Simulation summary

| formula | case | functional | remark | result |
|---|---|---|---|---|
| gas-phase reaction [BH2(OH)]2 → 2 BH2(OH) | - | CCSD(T)//PBE0-D3(BJ) | not checked against measurements | ΔH_298K of dissociation 28.6 kJ mol⁻¹ |
| non-crystalline In–Ga–Zn oxide with [In]:[Ga]:[Zn] = 1:3:2 | H atom (neighbours Zn at 1.62 Å (which has 3 O), In at 2.17 Å (4 O); nearest O at 2.25 and 2.39 Å) at interstitial H (charge 0; as H on metal; nearest metals Zn at 1.6 Å, In at 2.2 Å, Ga at 2.5 Å, Ga at 3.1 Å and Ga at 3.2 Å) | LAK on r2SCAN geometries | a learned potential made the glass; the structure isn't a minimum in HSE06; this form is never the stable one in HSE06 | s-orbital spin population in the atom's PAW sphere 0.061 electrons |
| gaseous NbH⁻ | quartet, anion of: niobium monohydride | ωB97X-D3(BJ) | a ground state's spin is unsure | Hirshfeld charge q(Nb) -0.71 e; Hirshfeld charge q(H) -0.29 e; Hirshfeld spin population ρ_spin(Nb) 2.97; Hirshfeld spin population ρ_spin(H) 0.03 |
| surface reaction NH(ads) → H(ads) + N(ads) on Rh(111) | - | RPBE//rev-vdW-DF2 | - | intrinsic activation energy of the surface step, from the adsorbed reactant 1.20 eV |